First-principles data

Task: estimate the LAK result for substitutional Rh on the Ta site in KTaO3 (potassium tantalum oxide) (Pm-3m, No. 221) (on 1 of 8 sublattice sites).
Answer: net spin moment of the cell 2 μB and largest spin moment on one atom 0.937 μB

Task: estimate the PET-OMat-S (machine-learned potential) result for substitutional Ag on the Ir site in IrGe4 (iridium germanide) (P3_121, No. 152) (on 1 of 6 sublattice sites).
Answer: substitution energy 2.39 eV

Task: estimate the SevenNet-0 (machine-learned potential) result for neutral interstitial B in intermetallic SrPtAl2 (R-3m, No. 166) (32-atom simulation cell, with respect to the elemental phases).
Answer: formation energy 1.06 eV

Task: estimate the BEEF-vdW result for intermetallic La3In2Ga2 (C2/m, No. 12) (remark: doubtful: it includes the strain energy of another functional's geometry).
Answer: formation energy -0.54 eV per atom

Q: What does PBEsol give for a neutral Au vacancy (4-fold site) in La2Au3ZnGa4 (P-4m2) (30-atom cell)?
A: The density of states within about 0.4 eV of the Fermi level is 0.507 states/eV per atom.

Q: What does MACE-MPA-0 (machine-learned potential) give for PbSbO2I(100) surface (Cmcm, No. 63) (thickness t = 8.6 Å)?
A: The surface energy is 0.36 J/m².

Task: estimate the PBEsol result for the (11-20) surface of Cs5CuSb2 (cesium copper antimonide) (R-3m, No. 166) (thickness t = 9.5 Å).
Answer: electron affinity 1.99 eV

Task: estimate the PBEsol result for a neutral Au-site vacancy (next to 1 Zn) in intermetallic Ba6PtAu2Zn (R3, No. 146) (simulation box of 30 atoms).
Answer: density of states within about 0.4 eV of the Fermi level 0.829 states/eV per atom